[DFT-r2SCAN] orthorhombic Sr2Au in Cmc2_1, No. 36: electrons per atom (filled shells, Au 5d) = 9.9, band centre from the Fermi level (filled shells, Au 5d) = -4.75 eV